Crystal, Case, Method, Remark, Result
the gas-phase dissociation SiOCl2 → SiCl2 + O, -, r²SCAN-D4//ωB97X-D3(BJ), not checked against measurements, ΔE_diss(0 K) 5.63 eV
amorphous indium gallium zinc oxide with an atomic ratio of In:Ga:Zn = 1:2:1, "Ga atom (with a share of the trapped electrons; neighbours O at 1.89, 1.94 and 1.95 Å; nearest metal In at 2.81 Å; 1.81 Å from the defect) at an O vacancy holding one H (charge -1; as H on metal; the missing O was bonded to 1 In, 2 Ga and 1 Zn; nearest metals Ga at 1.8 Å, In at 2.0 Å, In at 2.2 Å, Zn at 2.5 Å and In at 3.2 Å)", LAK on r²SCAN geometries, "such values missed their lab check; a learned potential made the glass; the structure isn't a minimum in HSE06; metals trap two of the electrons, and in HSE06 such forms are almost never as stable as charge +1", quadrupole interaction constant C_Q of the ⁷¹Ga nucleus -20.0 MHz; ηQ 0.53